{"formula": "Ag₂Ca₃P₄Sn₂", "sg": "P3̄m1", "xc": "rev-vdW-DF2", "average DOS within approximately ±0.4 eV of the Fermi level [states/eV per atom]": 0.162}
{"formula": "AgCuNi₁₂Zn₂", "sg": "Cmmm", "xc": "r²SCAN", "average DOS within approximately ±0.4 eV of the Fermi level [states/eV per atom]": 0.970, "spin polarisation near the Fermi level [%]": -62.93, "highest spin moment of any atom [μ_B]": 0.650}
{"formula": "AuCo₂In₄Ti₄", "sg": "P2/m", "xc": "r²SCAN", "average DOS within approximately ±0.4 eV of the Fermi level [states/eV per atom]": 0.660}
{"formula": "Co₆Si₅Ta", "sg": "Cmmm", "case": "at 6 GPa", "xc": "GGA-PBEsol", "average DOS within approximately ±0.4 eV of the Fermi level [states/eV per atom]": 0.700}
{"formula": "Al₆MnZn₂", "sg": "P6̄2c", "xc": "r²SCAN", "average DOS within approximately ±0.4 eV of the Fermi level [states/eV per atom]": 0.402, "spin polarisation near the Fermi level [%]": -1.87, "highest spin moment of any atom [μ_B]": 3.094}
{"formula": "Au₃BiInSb", "sg": "P2₁/m", "xc": "r²SCAN", "average DOS within approximately ±0.4 eV of the Fermi level [states/eV per atom]": 0.367}
{"formula": "MnSe", "sg": "P6₃/mmc", "case": "spins 90° spiral", "xc": "LDA", "average DOS within approximately ±0.4 eV of the Fermi level [states/eV per atom]": 0.939, "highest spin moment of any atom [μ_B]": 2.878, "energy relative to the solution from a ferromagnetic initial guess [meV per Mn atom]": -28.67}
{"formula": "Ag₁₂BiIn₃", "sg": "Im3̄m", "xc": "r²SCAN", "average DOS within approximately ±0.4 eV of the Fermi level [states/eV per atom]": 0.296}
{"formula": "As₅Ir₂O₁₂", "sg": "C2/m", "xc": "r²SCAN", "average DOS within approximately ±0.4 eV of the Fermi level [states/eV per atom]": 0.310, "spin polarisation near the Fermi level [%]": -6.39, "highest spin moment of any atom [μ_B]": 0.429}
{"formula": "S₃V", "sg": "P1̄", "case": "+4.5% shear strain between [100] and [010]", "xc": "rVV10", "average DOS within approximately ±0.4 eV of the Fermi level [states/eV per atom]": 0.298, "highest spin moment of any atom [μ_B]": 0.930, "E_strain [meV/atom]": 3.304, "shear stress component [GPa]": 1.288}
{"formula": "GeNi₂SiTi₂", "sg": "P2₁/m", "case": "at 4 GPa", "xc": "r²SCAN", "remark": "doubtful: the average over energy may be far from the value at the Fermi level itself, and can even change the other way", "average DOS within approximately ±0.4 eV of the Fermi level [states/eV per atom]": 0.465}
{"formula": "Zr2NiSi", "sg": "P-1", "xc": "GGA-PBEsol", "average DOS within approximately ±0.4 eV of the Fermi level [states/eV per atom]": 0.885, "energy relative to the ordered Pmma structure [meV/atom]": -26.01}
{"formula": "Al₄CuIr₃", "sg": "I4/mmm", "case": "I4/mmm order with 50% unlike pairs", "xc": "LDA", "average DOS within approximately ±0.4 eV of the Fermi level [states/eV per atom]": 0.257}
{"formula": "RhSn₂", "sg": "Pnma", "case": "+3.6% shear strain between [001] and [100]", "xc": "r²SCAN", "average DOS within approximately ±0.4 eV of the Fermi level [states/eV per atom]": 0.444, "E_strain [meV/atom]": 3.582, "shear stress component [GPa]": 1.502}
{"formula": "AlP₂Pt₁₀Ti", "sg": "I4/mmm", "xc": "r²SCAN", "average DOS within approximately ±0.4 eV of the Fermi level [states/eV per atom]": 0.413}
{"formula": "V5B6", "sg": "Cmmm", "case": "+1.2% biaxial strain in the (001) plane", "xc": "r²SCAN", "average DOS within approximately ±0.4 eV of the Fermi level [states/eV per atom]": 0.364, "E_strain [meV/atom]": 5.149, "average in-plane stress (σ_xx + σ_yy)/2 (tensile > 0) [GPa]": 7.843}
{"formula": "MoZn₁₂", "sg": "Im3̄", "xc": "BLYP", "average DOS within approximately ±0.4 eV of the Fermi level [states/eV per atom]": 0.319}
{"formula": "AgScZn₄", "sg": "P6₃mc", "xc": "r2SCAN-L", "average DOS within approximately ±0.4 eV of the Fermi level [states/eV per atom]": 0.514}
{"formula": "CrAu5", "sg": "C2/m", "xc": "LDA", "average DOS within approximately ±0.4 eV of the Fermi level [states/eV per atom]": 0.482, "highest spin moment of any atom [μ_B]": 3.474}
{"formula": "BiP₂Sc₃", "sg": "P6₃/mmc", "case": "-4.5% uniaxial strain along [0001], other dimensions held", "xc": "r²SCAN", "remark": "doubtful: the average over energy may be far from the value at the Fermi level itself, and can even change the other way", "average DOS within approximately ±0.4 eV of the Fermi level [states/eV per atom]": 0.332}
{"formula": "Au₂CoGeS₄", "sg": "Pmn2₁", "case": "no spin", "xc": "GGA-PBEsol", "average DOS within approximately ±0.4 eV of the Fermi level [states/eV per atom]": 0.634, "E − E(FM start) [meV per Co atom]": 59.86}
{"formula": "Al₄CuO₈Zn", "sg": "F4̄3m", "case": "at 8 GPa", "xc": "LDA", "average DOS within approximately ±0.4 eV of the Fermi level [states/eV per atom]": 0.253, "spin polarisation near the Fermi level [%]": -69.81, "highest spin moment of any atom [μ_B]": 0.595}
{"formula": "ScTiCu2Si2", "sg": "P21/m", "case": "on the lattice of ZrScCu2Si2", "xc": "r²SCAN", "average DOS within approximately ±0.4 eV of the Fermi level [states/eV per atom]": 0.505}
{"formula": "Bi₂In₆PSb₃", "sg": "Cm", "case": "+3% uniaxial strain along [001]", "xc": "GGA-PBEsol", "average DOS within approximately ±0.4 eV of the Fermi level [states/eV per atom]": 0.104, "E_strain [meV/atom]": 4.255, "uniaxial stress (tension positive) [GPa]": 1.410}